{"formula": "MoReS4", "sg": "No. 187", "xc": "r²SCAN", "density of states within about 0.2 eV of the Fermi level [states/eV per atom]": 0.397, "spin polarisation near the Fermi level [%]": 61.88, "largest spin moment on one atom [μB]": 0.771}